DFT results

DFT (PBEsol) run on low-cristobalite SiO2(101) (single-silanol coverage: 4.9 nm⁻²), band of the symmetric Si-C stretch of CH3 bonded to Si (mixed with the symmetric Si-O stretch of O bonded to two Si; motion of the slab's own bonds; one mode per cell) at the reacting site after the step O-H* + SiMe3Cl → O-SiMe2Cl* + CH4, cell covering 1.6 square nanometres (remark: the product may have lower forms) finished: d_avg of the bonds involved in the stretching mode = 1.846 Å